First-principles data

When the reaction Co(CO)3(NO)* → Co(CO)3* + NO* on Al/Co-terminated CoAl(110) precovered with 4.4 CO per nm² (0.91 nm² cell) is calculated with rev-vdW-DF2 (remark: this method missed its lab check on clean surfaces' barriers; the saddle has no imaginary mode on a rigid slab), the activation energy from the adsorbed reactant is 0.33 eV and the E_TS − E(gas-phase reactant) is -2.29 eV.